C_Si in Pt5InSi (P4/mmm, no. 123) (on 1 of 4 sublattice sites) was studied in LDA, where its cell parameter a equals 3.917 Å, its lattice parameter c equals 6.988 Å, its average distance from the impurity site to the 8 nearest atoms equals 2.412 Å and its lattice volume change on a per-atom basis equals -0.988 %.